Calculated properties

Compound & Symmetry & Case & Theory & Average volume per atom [Å^3/atom] \\
\hline
monoclinic Ce$_{2}$Pt$_{2}$CdPb intermetallic & Cm & ε$_{biax}$ = +4.5% in the (001) plane & PBE & 26 \\
InGaAl₂P₄ & No. 6 & - & optB88-vdW & 23 \\
monoclinic Ti$_{2}$SiGe$_{3}$ & Cm & - & PET-OMat-S (machine-learned potential) & 18 \\
ZrCuPb & P63/mmc & -1.2% biaxial strain in the (0001) plane & PET-OMAD-S (machine-learned potential) & 19 \\
monoclinic MoSnTe$_{4}$ (molybdenum tin telluride) & P2/m & - & optB88-vdW & 31 \\
KLaNBr & R3m & - & PET-OMat-S+D3(BJ) (machine-learned potential) & 25 \\
orthorhombic Li$_{4}$AlTaO$_{6}$ (lithium aluminum tantalum oxide) & Amm2 & ε$_{biax}$ = +1.5% in the (100) plane & PBEsol & 11 \\
orthorhombic WGeSi & Cmcm & under uniaxial strain of -1.6% in the [100] direction & LDA & 14 \\